Computed values

r²SCAN on r²SCAN+rVV10 geometries predicts that an N atom (in C2H6N; bonded to 2 C, and to Hf of the surface) of the adsorbed product of the step HfCp(NMe2)3 → Hf(C5H5)(NMe2)2* + NMe2* on bare monoclinic HfO2(-111) (coverage 0.76 per nm²) (remark: the product may have lower forms) has a Bader atomic charge q(N) in the electronic ground state of -1.29 e, a net Bader charge of the core-ionized nitrogen atom, core-hole charge included of -1.19 e and an adsorbate's uptake of Bader electrons in response to core ionisation (overstates the charge transfer) of 0.28. r²SCAN on r²SCAN+rVV10 geometries gives an N atom (in C8H14HfNO; bonded to 2 C and Hf) of the adsorbed product of the step O-Hf(C5H5)(NMe2)2* + MeOH → O-Hf(C5H5)(NMe2)(OMe)* + HNMe2 (earlier: HfCp(NMe2)3 binds at O-H and loses NMe2 as HNMe2) on hydroxylated α-cristobalite SiO2(101) (single silanols, 4.9 OH/nm²) (coverage 0.61 × 10¹⁴ cm⁻²) (remark: the product may have lower forms) a Bader atomic charge q(N) in the electronic ground state of -1.29 e, a net Bader charge of the core-ionized nitrogen atom, core-hole charge included of -1.20 e and an adsorbate's uptake of Bader electrons in response to core ionisation (overstates the charge transfer) of 0.10. r²SCAN on r²SCAN+rVV10 geometries predicts that an N atom (bonded to 2 C and Hf; one of 4 alike) of gaseous tetrakis(ethylmethylamido)hafnium (Hf(NEtMe)4) (free molecule) has a Bader atomic charge q(N) in the electronic ground state of -1.31 e, a net Bader charge of the core-ionized nitrogen atom, core-hole charge included of -1.20 e and a max–min spread in initial-state N 1s chemical shifts among like atoms of 0.06 eV. r²SCAN on r²SCAN+rVV10 geometries predicts that a surface N atom (bonded to 2 H and Al, and to Si of the adsorbate; 0.1 Å above the adsorbate-free surface's top heavy atom) beside the adsorbed product of the step N-H* + SiH2Cl2 → N-SiH2Cl* + HCl on (NH2 + H)/AlN(10-10) (one Al-NH2 bond per top Al, one N-H bond per top N) (coverage 1.08 × 10¹⁴ cm⁻²) (remark: the product may have lower forms) has a Bader atomic charge q(N) in the electronic ground state of -1.65 e and a net Bader charge of the core-ionized nitrogen atom, core-hole charge included of -1.43 e. r²SCAN on r²SCAN+rVV10 geometries predicts that a surface N atom (bonded to 3 Si; 2.1 Å below the surface's top heavy atom; one of 11 alike) of amorphous Si3N4 with 4.3 F and 4.3 NH per nm² (remark: one small patch, and a learned potential made the glass; the surface is metastable, as it has a lower form) has a Bader atomic charge q(N) in the electronic ground state of -2.30 e, a net Bader charge of the core-ionized nitrogen atom, core-hole charge included of -1.71 e and a max–min spread in initial-state N 1s chemical shifts among like atoms of 1.02 eV. r²SCAN on r²SCAN+rVV10 geometries gives a surface N atom (bonded to 3 Ti, and to Mo of the adsorbate; 0.1 Å above the adsorbate-free surface's top heavy atom) beside the adsorbed product of the step N-H* + MoO2Cl2 → N-MoO2Cl* + HCl on TiN(111) slab capped by a complete layer of NH in place of the next N plane (coverage 1.08 × 10¹⁴ cm⁻²) (remark: an idealized termination; the product may have lower forms) a Bader atomic charge q(N) in the electronic ground state of -1.48 e and a net Bader charge of the core-ionized nitrogen atom, core-hole charge included of -1.29 e. r²SCAN on r²SCAN+rVV10 geometries gives an N atom (in C4H12N2Sn; bonded to 2 C and Sn, and to Mo of the surface) of reacted Sn(NMe2)4 (split into C4H12N2Sn (on Mo) and 2 × C2H6N (on Mo)) on clean (110) surface of molybdenum (coverage 0.89 × 10¹⁴ cm⁻²) (remark: other products may be lower) a Bader atomic charge q(N) in the electronic ground state of -1.26 e, a net Bader charge of the core-ionized nitrogen atom, core-hole charge included of -1.21 e and an adsorbate's uptake of Bader electrons in response to core ionisation (overstates the charge transfer) of 0.69. r²SCAN on r²SCAN+rVV10 geometries predicts that an N atom (bonded to 2 H and C) of gaseous (3-aminopropyl)triethoxysilane (APTES) (isolated molecule) has a Bader atomic charge q(N) in the electronic ground state of -1.17 e and a net Bader charge of the core-ionized nitrogen atom, core-hole charge included of -1.21 e. r²SCAN on r²SCAN+rVV10 geometries gives an N atom (bonded to 2 C and Ta; one of 2 alike) of intact adsorbed Ta(NMe2)5 on clean (111) surface of rhodium (coverage 1.01 × 10¹⁴ cm⁻²) (remark: at best metastable, as a reacted form is lower; the hole is probably overscreened in this small cell; a charge-transfer final state, so the main line may lie higher) a net Bader charge of the core-ionized nitrogen atom, core-hole charge included of -1.17 e and an adsorbate's uptake of Bader electrons in response to core ionisation (overstates the charge transfer) of 0.82. r²SCAN on r²SCAN+rVV10 geometries predicts that a surface N atom (bonded to 3 Ga; level with the surface's top heavy atom; one of 6 alike) of bare GaN(10-10) has a Bader atomic charge q(N) in the electronic ground state of -1.53 e and a net Bader charge of the core-ionized nitrogen atom, core-hole charge included of -1.28 e. r2SCAN gives B on Si's site next to a vacancy of O in Si2N2O in Cmc21 (charge +1, atom: N with 1 B at 1.47 Å and 2 Si at 1.74 to 1.75 Å, 1.5 Å from the defect) (remark: the vacancy's electrons may be shared out unevenly) a ground-state q_Bader(N) of -2.27 e and a defect-induced change in the Bader charge on nitrogen of 0.04 e. r2SCAN gives one nitrogen atom introduced into the amorphous TiSi structure (in one cell, at the most stable site, with nearby atoms Si 1.84, Ti 2.01, Ti 2.05, Ti 2.13, Ti 2.18, Ti 2.51 Å away) (remark: a learned potential made the glass) a N Bader charge of -1.98 e, an approximate partial molar volume of nitrogen (per atom) of 3.8 Å3 and a largest shift in a host atom's position (one silicon atom) of 1.44 Å. r²SCAN on r²SCAN+rVV10 geometries gives an N atom (bonded to 2 C and Zr; one of 2 alike) of intact adsorbed Zr(NMe2)4 on bare NiAl(110) (coverage 1.08 per nm²) a Bader atomic charge q(N) in the electronic ground state of -1.28 e. r²SCAN on r²SCAN+rVV10 geometries gives an N atom (in C6H18N3Zr; bonded to 2 C and Zr; one of 3 alike) of the adsorbed product of the step O-H* + Zr(NMe2)4 → O-Zr(NMe2)3* + HNMe2 on (0001)-oriented α-Al2O3 with its surface hydroxylated to 15.3 bridging OH per nm² (coverage 0.73 × 10¹⁴ cm⁻²) (remark: the product may have lower forms) a Bader atomic charge q(N) in the electronic ground state of -1.28 e, a net Bader charge of the core-ionized nitrogen atom, core-hole charge included of -1.21 e, an adsorbate's uptake of Bader electrons in response to core ionisation (overstates the charge transfer) of 0.14 and a max–min spread in initial-state N 1s chemical shifts among like atoms of 0.14 eV. r²SCAN on r²SCAN+rVV10 geometries predicts that an N atom (bonded to 2 C and Sn; one of 2 alike) of intact adsorbed Sn(NMe2)4 on Ir(111)-(2×2) with 0.25 ML of O in fcc sites (coverage 0.98 × 10¹⁴ cm⁻²) (remark: partly dissociated, with a bond stretched by over 18%) has a Bader atomic charge q(N) in the electronic ground state of -1.28 e, a net Bader charge of the core-ionized nitrogen atom, core-hole charge included of -1.18 e, an adsorbate's uptake of Bader electrons in response to core ionisation (overstates the charge transfer) of 0.65 and a max–min spread in initial-state N 1s chemical shifts among like atoms of 0.21 eV. r2SCAN predicts that nitrogen interstitial at a coherent twin boundary (CTB) lying on (112) in Ta in No. 229 (after in-plane rigid-body translation from the ideal configuration) has a QTAIM charge of N at the energetically most favorable site in the fault of -1.82 e, a nearest-neighbour distance of N at the lowest-energy site in the fault of 2.003 Å, a Bader charge of N far from the fault of -1.79 e, a distance between N and its closest neighboring atom, far from the fault of 1.941 Å and a relaxation volume Ω_rel in the bulk-like region distant from the fault of 7.3 Å3. r²SCAN on r²SCAN+rVV10 geometries gives an N atom (in C9H24NO3Si, which has no bond to the surface; bonded to 3 H and C; donating an H bond to O) of reacted (3-aminopropyl)triethoxysilane (turned into C9H24NO3Si (with H from the slab, with no bond to the surface)) on Ru(0001)-(1×1)-H with H in all fcc hollows (coverage 0.63 × 10¹⁴ cm⁻²) (remark: other products may be lower) a Bader atomic charge q(N) in the electronic ground state of -1.25 e. r²SCAN on r²SCAN+rVV10 geometries predicts that an N atom (bonded to 2 C and Zr, and to Si of the surface; one of 3 alike) of intact adsorbed Zr(NEtMe)4 on uncovered (111) face of CoSi2 with a terminal silicon–cobalt–silicon trilayer (coverage 0.91 × 10¹⁴ cm⁻²) has a Bader atomic charge q(N) in the electronic ground state of -1.48 e, a net Bader charge of the core-ionized nitrogen atom, core-hole charge included of -1.32 e and an adsorbate's uptake of Bader electrons in response to core ionisation (overstates the charge transfer) of 0.55. r2SCAN predicts that an N atom (bonded to 5 Ta at 2.22 to 2.45 Å and 1 Hf at 2.36 Å; in the electrode's outer plane) in a stack of amorphous HfO2 film with TaN(001) top and bottom electrodes (remark: one small model of the interface) has a net atomic charge of N from Bader analysis of the ground state of -1.80 e.